Calculated properties

Task: estimate the PBEsol result for Nb5Si3 [P63/mcm] (-2% biaxial strain in the (11-20) plane).
Answer: out-of-plane strain normal to (11-20) 1.572 %